Computed values

Compound; Space group; Case; Theory; E_vac − E_VBM [eV]
CaFe2O7B2(10-14) surface; R32; terminated by O over Fe, from the bulk band edges; r2SCAN+U; 7.3
Ag2CuTaTe4; P-42m; (001) surface, ending in half a plane of Cu over 2 Te, from the bulk band edges; HSE06; 4.8
C2H6K3O8P(100) surface; P-1; terminated by H over half a plane of O and K, from the bulk band edges; HSE06; 5.9
perovskite UBaS3(100) surface; -; terminated by 2 S over Ba, from the bulk band edges; r2SCAN+rVV10; 5.2